Simulation summary

Crystal  Case  Functional  Remark  Result
free-standing HfO2 slab (parent phase: polar orthorhombic Pca21, orientation: (100), cation layers: 6)  polar axis c, with 2 NH3 taken up on each face per 25 Å² cell  HSE06 on r2SCAN+rVV10 geometries  not checked against measurements; the bare film is only metastable; it may have no barrier to the lower form; only metastable  binding energy per adsorbed NH3 relative to the pristine film (negative for favorable binding) -0.728 eV
NbI5(ads) → NbI4(ads) + I(ads) on NbSi2(10-12) (Si termination, Si precoverage 13.7 nm⁻²)  1.53 nm² cell  RPBE//rev-vdW-DF2  the layer has a lower arrangement that the search missed; the barrier may be too high, as the path starts above the reactants' lowest state; no saddle was found on the path  highest energy on the proposed pathway, relative to the vapour-phase reactant -0.26 eV; E_max(covered) − E_max(clean) along the proposed path, each referenced to the gas 0.98 eV
pyridine adsorbed on bare amorphous Al2O3  coverage 0.90 per nm², intact  r2SCAN+rVV10  one small patch, and a learned potential made the glass; a bond of the surface opens  adsorbate charge state from Bader charge analysis (net charge, electron gain negative) 0.03 e; adsorbate-induced shift of the vacuum level -1.66 eV
Si0.5Ge0.5(100)-(2×1), with one Cl on each dimer atom  etch step (*Ge)SiCl3 + *Ge-Cl → *Ge + *Ge + SiCl4(g) (SiCl4 leaving, with a neighbour's Cl; once the site has reacted with 2 Cl2), at the Si that starts bonded to Cl at 2.07, Cl at 2.07, Cl at 2.08, Cl at 2.68 and Ge at 2.55 Å, whose 2.55 Å bond breaks, 1.22 nm² cell  r2SCAN+rVV10  includes the strain of a crowded layer; one random arrangement of the alloy; so low a frequency is only rough  lower bound on the imaginary frequency of the transition state 85 1/cm